First-principles data

HSE06 (relaxed in HSE06) predicts that interstitial H in amorphous In-Ge-O with an In/Ge atomic ratio of 5/1 (realization no. 1 of the 155-atom cell) (remark: a learned potential made the glass; the activation energy is too high, to judge by measurements on In-Ga-Zn oxides) has a long-range migration barrier from the lowest-energy site, charge state +1 of 0.92 eV.
DD-PBE0 predicts that interstitial H in amorphous In-Ga-O with an In/Ga atomic ratio of 2/1 (realization no. 3 of the 180-atom cell) (remark: a learned potential made the glass; the activation energy is too high, to judge by measurements) has a long-range migration barrier from the lowest-energy site, charge state +1 of 1.37 eV.